DFT results

protonolysis reaction SiHClI2(g) + HI(g) → SiHI3(g) + HCl(g) / transition-state theory with Eckart tunneling on ωB97M-V//ωB97X-D3(BJ) (remark: this method missed its lab check on rates) / base-10 logarithm of the high-pressure-limit probability of reaction per collision at 100 °C: -27.8 / base-10 logarithm of the high-pressure-limit probability of reaction per collision at 200 °C: -22.8 / base-10 logarithm of the high-pressure-limit probability of reaction per collision at 300 °C: -19.5 / base-10 logarithm of the high-pressure-limit probability of reaction per collision at 400 °C: -17.1
amorphous HfO2 on amorphous InGaZn4O7, Ga atom (bonded to 3 O at 1.82 to 1.96 Å and 1 Zn at 2.40 Å; 2.0 Å from the defect's centre; 2.6 Å into the amorphous InGaZn4O7 from the interface) at an O vacancy (charge 0; 2.0 Å into the amorphous InGaZn4O7 from the interface) in a stack / PBEsol ΔSCF on HSE06 geometries (remark: atoms' shifts narrowly missed their lab check; one small model of the interface; includes a wider rearrangement of the stack; atoms move off their sites) / Ga 2p BE shift vs. the same atom without the defect: -0.39 eV / initial-state component of the Ga 2p CLS vs. the same atom in the defect-free cell: 0.12 eV / final-state relaxation contribution to the Ga 2p BE shift vs. the same atom with no defect: -0.51 eV
Zr(NEtMe)4 adsorbed on bare GaN(10-10), coverage 0.55 × 10¹⁴ cm⁻², molecular state / r2SCAN+rVV10 (remark: partly dissociated, with a bond stretched by over 18%) / surface preparation energy (distortion to the adsorption geometry): 0.91 eV / molecular deformation energy on adsorption: 3.09 eV / interaction term of the adsorption energy, with adsorbate and surface in their deformed geometries: -8.69 eV / Ec^nl contribution to E_ads: -1.22 eV
initially adsorbate-free Al(110) slab with F added at an areal density of 8.9 nm⁻², recoil ejection of AlF from the surface, kick along the outward normal to the group AlF as a whole, which has 4 Al-F and 1 Al-Al bonds to the surface and whose Al lies 1.43 Å below the highest atom, 0.90 nm² cell at 0 K / r2SCAN (remark: this method missed its lab check on differences between elements' cohesive energies) / energy cost of removing a neutral AlF group with both fragment and surface held rigid: 8.36 eV
bond scission of adsorbed SiHCl that gives SiCl* and H* on rhodium (100) / rev-vdW-DF2 (remark: this method missed its lab check; the saddle is mainly another motion than the bond's breaking) / Ea from the adsorbed reactant: 0.30 eV
reaction Ir(MeCp)* + O* → Ir(cyclo[C(CH2)CHCHCHCH])* + OH* on Ir(100) / RPBE//rev-vdW-DF2 (remark: this method puts whole depositions too far uphill; an adsorbate's ring lies on the surface, and has nearly left its metal) / energy of reaction with all species adsorbed separately: 0.21 eV
protonolysis reaction Ga(C2H5)2(NH2)(g) + NH3(g) → Ga(C2H5)(NH2)2(g) + C2H6(g) / ωB97X-D3(BJ) / interatomic distance R(Ga-N) of the newly created bond in the first product: 1.82 Å / Mayer bond order of the new Ga-N bond in the first product: 1.16 / net atomic charge of Ga in the first product by Hirshfeld partitioning: 0.52 e / new H–C bond length in the second product: 1.10 Å / H–C Mayer bond order in the second product (new bond): 0.98
the reaction Ti(CH3)2Cp2(g) + 4 SiH2I2(g) → TiSi(s) + SiI4(g) + 6 C2H4(g) + 2 SiI2(g) / r2SCAN+rVV10//rev-vdW-DF2 (remark: this method missed its lab check, putting depositions too far uphill) / ZPE-uncorrected reaction energy (electronic energies only): 4.35 eV / thermodynamic driving force as ΔG of reaction at 200 °C, each gas at 1 bar: 1.56 eV / thermodynamic driving force as ΔG of reaction at 300 °C, each gas at 1 bar: 0.93 eV / thermodynamic driving force as ΔG of reaction at 400 °C, each gas at 1 bar: 0.31 eV